## silver dicyanamide (AgC₂N₃) [#63]
PET-MAD-S 1.6+D3(BJ) (machine-learned potential) results
remark: without LO-TO splitting
highest zone-center phonon frequency: 2330 cm-1